Calculated properties

Task: estimate the GGA-PBE result for NaCl-type indium arsenide.
Answer: ΔH<sub>f</sub> -0.04 eV/atom
When InAs (zincblende, F-43m) is measured, the formation enthalpy is -0.299 eV/atom (300 K).

Q: What does r²SCAN+rVV10 give for MnFe2Cl7 in P1?
A: The ΔH<sub>f</sub> is -1.31 eV/atom.

Q: What does GGA-PBE give for TiNb<sub>4</sub> in I4/mmm, tetragonal?
A: The ΔH<sub>f</sub> is 0.03 eV/atom.

Task: estimate the r²SCAN result for CsAlF<sub>3</sub> in I4mm, tetragonal.
Answer: ΔH<sub>f</sub> -3.05 eV/atom

Q: What does GGA-PBE give for Li<sub>3</sub>CuC<sub>6</sub> in C2/m, monoclinic?
A: The ΔH<sub>f</sub> is 0.05 eV/atom.

Task: estimate the r²SCAN+rVV10 result for Ag<sub>3</sub>CuF<sub>6</sub> in P2<sub>1</sub>/c, monoclinic.
Answer: ΔH<sub>f</sub> -1.46 eV/atom

Q: What does GGA-PBE give for Sr2IrSi5 in Amm2?
A: The ΔH<sub>f</sub> is -0.51 eV/atom.

Q: What does r²SCAN give for CeGdNi<sub>2</sub> in Amm2, orthorhombic?
A: The ΔH<sub>f</sub> is -0.29 eV/atom.

Task: estimate the r²SCAN result for Sr<sub>7</sub>Co<sub>2</sub>O<sub>10</sub> in Immm, orthorhombic.
Answer: ΔH<sub>f</sub> -2.54 eV/atom

Q: What does HSE06+D3 give for NaLaI<sub>4</sub> in P2/m, monoclinic?
A: The ΔH<sub>f</sub> is -1.58 eV/atom.

Q: What does r²SCAN give for Y2OS2 in P21/c?
A: The ΔH<sub>f</sub> is -2.95 eV/atom.

Q: What does r²SCAN give for BaSr<sub>2</sub>Cl<sub>6</sub> in P-3m1, trigonal?
A: The ΔH<sub>f</sub> is -2.88 eV/atom.

Task: estimate the r²SCAN result for GdMoC2 in Pnma.
Answer: ΔH<sub>f</sub> -0.30 eV/atom

Task: estimate the r²SCAN result for AgCuFe<sub>2</sub>Te<sub>4</sub> in I-42m, tetragonal.
Answer: ΔH<sub>f</sub> -0.12 eV/atom

Q: What does HSEsol give for NaAlSiS4 in I222?
A: The ΔH<sub>f</sub> is -1.12 eV/atom.

Task: estimate the r²SCAN+rVV10 result for Cu2TeS3 in P31m.
Answer: ΔH<sub>f</sub> -0.08 eV/atom

Task: estimate the r²SCAN result for Ba<sub>3</sub>CeNiO<sub>6</sub> in R-3c, rhombohedral.
Answer: ΔH<sub>f</sub> -2.80 eV/atom

Q: What does r²SCAN give for FeNiSi in Pnma, orthorhombic (non-spin-polarized)?
A: The ΔH<sub>f</sub> is -0.19 eV/atom.

Q: What does r²SCAN give for Li<sub>2</sub>Ta<sub>2</sub>CN<sub>2</sub> in R-3m, rhombohedral?
A: The ΔH<sub>f</sub> is -0.96 eV/atom.

Q: What does GGA-PBEsol give for Ba<sub>4</sub>Ta<sub>2</sub>O<sub>9</sub> in P-3m1, trigonal?
A: The ΔH<sub>f</sub> is -3.01 eV/atom.

Q: What does r²SCAN give for LiBaAsP<sub>6</sub> in P-1, triclinic?
A: The ΔH<sub>f</sub> is -0.51 eV/atom.

Task: estimate the r²SCAN+U+rVV10 result for V2Br5Cl in Fdd2.
Answer: ΔH<sub>f</sub> -1.12 eV/atom

Task: estimate the GGA-PBE result for AcPo in Fm-3m, cubic.
Answer: ΔH<sub>f</sub> -1.17 eV/atom

Q: What does vdW-DF-cx give for Ba<sub>2</sub>PbI<sub>6</sub> in P-3, trigonal?
A: The ΔH<sub>f</sub> is -1.45 eV/atom.

Task: estimate the r²SCAN result for HfCo<sub>6</sub>Ge<sub>6</sub> in P6/mmm, hexagonal.
Answer: ΔH<sub>f</sub> -0.16 eV/atom

Q: What does GGA-PBE give for La<sub>3</sub>Mg in Fm-3m, cubic?
A: The ΔH<sub>f</sub> is 0.05 eV/atom.

Q: What does r²SCAN give for LaFe<sub>3</sub>Ni<sub>2</sub> in P6/mmm, hexagonal?
A: The ΔH<sub>f</sub> is -0.01 eV/atom.

Q: What does r²SCAN give for PbCdOF2 in P3m1?
A: The ΔH<sub>f</sub> is -1.91 eV/atom.

Task: estimate the r²SCAN result for PdRuO4 in Cmmm.
Answer: ΔH<sub>f</sub> -0.84 eV/atom

Q: What does r²SCAN give for Lu3BO6 in Cmc21?
A: The ΔH<sub>f</sub> is -3.53 eV/atom.

Task: estimate the r²SCAN result for Mn<sub>5</sub>PtGa<sub>3</sub> in C2/m, monoclinic.
Answer: ΔH<sub>f</sub> -0.33 eV/atom

Task: estimate the r²SCAN+U+rVV10 result for VMoF<sub>6</sub> in P4/mmm, tetragonal.
Answer: ΔH<sub>f</sub> -2.92 eV/atom